DFT results

Within hybrid DFT (HSE06), a Rh-on-Ga substitution (Rh_Ga) in beta-gallium oxide (charge-neutral, on the Ga(oct) sublattice) is found to have a Rh-O bond length (4 nearest O atoms) of 2.02 angstrom, a k_stretch(Rh–O) for the 4 nearest O atoms of 10.0 eV/Å², a d(Rh–O) for the 5th–6th nearest O atoms of 2.06 angstrom and a bond-stretching force constant k between Rh and its 5th through 6th closest O atoms of 7.6 eV/Å².